{"formula": "amorphous SiO2 surface with an OH density of 4.1 nm⁻²", "case": "reaction O-H* + Ta(NMe2)5 → O-Ta(NMe2)4* + HNMe2 (Ta(NMe2)5 = pentakis(dimethylamido)tantalum) at a full inhibitor layer of bis(dimethylamino)dimethylsilane (bound by SiMe2(NMe2)2 + H* → SiC4H12N* + C2H7N; 2.1 per nm²), less one molecule per cell,, 1.45 nm² cell", "xc": "r2SCAN+rVV10", "remark": "one patch of a glass that a learned potential made; the reference layer relaxed to a lower form; the slab has a lower form", "length of the reacting H–N bond in the transition-state structure [Å]": 1.34, "length of the reacting Ta–O bond in the transition-state structure [Å]": 3.85, "length of the reacting O–H bond in the transition-state structure [Å]": 1.17, "length of the reacting Ta–N bond in the transition-state structure [Å]": 2.20}
{"formula": "clean W(110)", "case": "Cl atom (in ClSi; bonded to Si) of the adsorbed product of the step SiH2Cl2 → SiH2Cl* + Cl*, coverage 0.88 per nm²", "xc": "RPBE ΔSCF on r2SCAN+rVV10 geometries", "remark": "not checked against measurements; the product may have lower forms", "Cl 2p3/2 binding energy shift relative to Cl bonded to Si in gas-phase SiH2Cl2 (work function of the adsorbate-free surface added) [eV]": -2.27}
{"formula": "substitutional W at the Al site of the Σ5 (310)[001] symmetric tilt grain boundary in CsCl-type IrAl", "case": "one solute atom per 0.85 nm²", "xc": "PBEsol", "remark": "not checked against measurements", "lowest segregation energy, referenced to a substitutional site in bulk IrAl (negative values favour segregation) [eV]": -2.26}
{"formula": "amorphous InGaZnO4 of low density (4.75 g/cm³)", "case": "In atom (neighbours O at 2.05, 2.15, 2.15, 2.17 and 2.18 Å; nearest metal Ga at 3.07 Å; 3.03 Å from the defect) at an O vacancy holding one H (charge 0; as H on metal; the missing O was bonded to 2 In, 1 Ga and 1 Zn; nearest metals Zn at 2.0 Å, Ga at 2.2 Å, In at 2.6 Å, In at 2.9 Å and Ga at 3.2 Å)", "xc": "r2SCAN", "remark": "a learned potential made the glass; this form is never the stable one in HSE06", "local s spin magnetization inside the PAW sphere [electrons]": 0.002, "atomic p spin population (PAW sphere) [electrons]": -0.001, "d contribution to the atomic spin moment inside the PAW sphere [electrons]": 0.000}
{"formula": "hydroxylated α-Al2O3(0001), with 5.1 terminal OH and 5.1 bridging OH per nm²", "case": "reaction O-H* + HfCl4 → O-HfCl3* + HCl (first ligand exchange), 1.37 nm² cell", "xc": "rev-vdW-DF2//r2SCAN+rVV10", "remark": "not checked against measurements", "reaction energy with reactants and products at infinite separation [eV]": -0.39, "energy change on going from infinitely separated reactants to surface-bound products, before any desorb [eV]": -0.55, "volatile by-product desorption energy [eV]": 0.17}
{"formula": "clean Mo(110)", "case": "butylphosphonic acid adsorbed, 1.12 nm² cell", "xc": "transition-state theory on optB88-vdW//r2SCAN+rVV10", "remark": "not checked against measurements", "Arrhenius desorption activation energy of the intact molecule at 250 °C [eV]": 1.84, "log10 k_des (k_des in s⁻¹) for desorption of the intact molecule at 150 °C": -2.9, "log10 k_des (k_des in s⁻¹) for desorption of the intact molecule at 250 °C": 1.3, "log10 k_des (k_des in s⁻¹) for desorption of the intact molecule at 350 °C": 4.2, "log10 k_des (k_des in s⁻¹) for desorption of the intact molecule at 450 °C": 6.2}
{"formula": "gas-phase ion-pair formation e⁻ + RhCp(CO)(NMe3) → Rh(CO)(NMe3)⁺ + Cp⁻ + e⁻", "xc": "B2GP-PLYP-D3(BJ)//ωB97X-D3(BJ)", "remark": "not checked against measurements; a ground state's spin is unsure", "thermodynamic energy threshold E_thr at 0 K [eV]": 8.17}
{"formula": "aminated (001) surface of monoclinic HfO2, with 3.8 bridging NH2 and 3.8 bridging OH per nm²", "case": "etch step *Hf + *OH + HF(g) + NH3(g) → *Hf-F + H2O(g) + NH3(g) (HF turning OH into H2O, with NH3 as the proton's relay), 1.06 nm² cell", "xc": "transition-state theory on rev-vdW-DF2//r2SCAN+rVV10", "remark": "not checked against measurements; the barrier may be largely the molecule's release from another site; the products lie above the transition state; the surface is metastable, as it has a lower form", "log10 of the unimolecular rate constant in s⁻¹ at 25 °C, adsorbed state to transition state": 5.4, "log10 of the unimolecular rate constant in s⁻¹ at 250 °C, adsorbed state to transition state": 8.5, "log10 of the unimolecular rate constant in s⁻¹ at 600 °C, adsorbed state to transition state": 10.1}
{"formula": "zinc-blende AlP", "sg": "F-43m", "case": "Sb on Al's site, charge +2, no free-carrier scattering, 1e20 defects/cm³", "xc": "HSE06 (partly with r2SCAN force constants) + T-matrix and Boltzmann transport", "remark": "the same calculation in r2SCAN missed its lab check on dopants that give free carriers; the defect's scattering is probably a little low", "mean phonon-defect scattering rate at 1 THz (force-constant perturbation only) [ns⁻¹]": 0.018, "mean phonon-defect scattering rate at 1.5 THz (force-constant perturbation only) [ns⁻¹]": 0.12, "mean phonon-defect scattering rate at 2 THz (force-constant perturbation only) [ns⁻¹]": 0.45, "mean phonon-defect scattering rate at 3 THz (force-constant perturbation only) [ns⁻¹]": 3.8, "mean phonon-defect scattering rate at 4 THz (force-constant perturbation only) [ns⁻¹]": 25, "mean phonon-defect scattering rate at 6 THz (force-constant perturbation only) [ns⁻¹]": 17}
{"formula": "dissociation step C2_ads → 2 C_ads on Ru(0001)", "xc": "harmonic transition-state theory on RPBE//rev-vdW-DF2", "log10 of the forward rate coefficient in s⁻¹ at 200 °C": 1.0, "log10 of the forward rate coefficient in s⁻¹ at 300 °C": 3.1, "log10 of the forward rate coefficient in s⁻¹ at 400 °C": 4.6, "log10 of the reverse rate coefficient in s⁻¹ per surface site at 300 °C, for unit coverages of the reacting species": -2.8}
{"formula": "isolated neutral Ne–W atom pair", "case": "lowest electronic state found", "xc": "scalar-relativistic r2SCAN", "ε_HOMO(R = 0.25 Å) [eV]": -5.00, "ε_HOMO(R = 0.3 Å) [eV]": -4.22, "ε_HOMO(R = 0.35 Å) [eV]": -3.98, "ε_HOMO(R = 0.4 Å) [eV]": -3.98, "ε_HOMO(R = 0.45 Å) [eV]": -3.97, "ε_HOMO(R = 0.5 Å) [eV]": -3.91}
{"formula": "the gas-phase reaction GaH2(NEt2) → GaH(NEt2) + H", "xc": "ωB97M-V//PBE0-D3(BJ)", "remark": "not checked against measurements", "BDE at 298 K [kJ mol⁻¹]": 342.7, "reaction Gibbs free energy at 298 K and 1 bar [kJ mol⁻¹]": 306, "reaction Gibbs free energy at 500 K and 1 bar [kJ mol⁻¹]": 281, "reaction Gibbs free energy at 700 K and 1 bar [kJ mol⁻¹]": 255}
{"formula": "clean Pt(111)", "case": "inhibitor layer of 3-hexyne (bound by hexyne → C6H9* + ½ H2), 1.67 nm² cell", "xc": "r2SCAN+rVV10", "remark": "this method missed its lab check on layers' densities and losses", "saturation coverage, until sites run out or further molecules gain over 2.0 eV less than the first [molecules per nm²]": 3.0}
{"formula": "otherwise H-covered Si(001) with a (2×1) reconstruction", "case": "reaction NH3(g) → NH2* + H* (dissociative adsorption; NH2 goes to the Si atom and H to the Ge atom) at the two atoms of one dimer (bare Si and bare Ge), 2.36 nm² cell", "xc": "HSE06-D3(BJ)//r2SCAN+rVV10", "remark": "r2SCAN+rVV10 missed its lab check on barriers", "activation barrier relative to the adsorbed state [eV]": 1.09, "transition state energy with respect to the isolated reactants [eV]": -0.38, "reverse barrier [eV]": 1.63}
{"formula": "low-k organosilicate glass (SiCOH) with a 1:1 CH3:Si ratio (Si22C22O33H66 supercell)", "case": "reaction Si-O + HF → Si-F + H-O of one molecule with one Si-O bond, at one 1.63 Å bond picked as typical, with the attacked Si bonded to 3 O and 1 C, and the leaving O to 2 Si at an angle of 148° to the bond, before the molecule comes", "xc": "r2SCAN+rVV10", "remark": "the glass is a bond-switching model", "net atomic charge on the attacked Si (Bader) [e]": 3.15, "q_Bader(leaving O) [e]": -1.65}
{"formula": "Y-doped polar orthorhombic Hf0.5Zr0.5O2 (Pca2₁) with Y on 12.5% of cation sites and charge-compensating vacancies on 3.12% of O sites", "case": "(111) film at +2% biaxial strain, one quasi-random Hf14Zr14Y4O62 cell", "xc": "PBEsol", "remark": "not checked against measurements; the polar phase is strongly distorted; linear only in small fields", "average clamped static dielectric constant": 34.4, "εzz^S (static, z along the film normal)": 30.2, "static dielectric constant along the long a axis at fixed strain": 26.3, "static dielectric constant along b at fixed strain": 30.8, "static relative permittivity εr along the polar c-axis at constant strain": 46.0}